First-principles data

## N-doped 4H-SiC (P6₃mc, 1.0×10²¹ cm⁻³, 2.08% of Si sites substituted), periodically repeated neutral dopants, h site coordinated by 4 C, r2SCAN lattice constants of the pristine host, site symmetry 3m, no SOC
DFT (r2SCAN) results
remark: not checked against measurements; another form is close in energy, and other methods may prefer it
theoretical mean energy of the minority-spin N p level in the gap (above the valence band edge): 2.23 eV
theoretical bottom of the minority-spin N p level in the gap (above the valence band edge): 2.19 eV
theoretical top of the minority-spin N p level in the gap (above the valence band edge): 2.28 eV
filling of the minority-spin N p level in the gap: 0.0 %
share on N of the minority-spin N p level in the gap: 28 %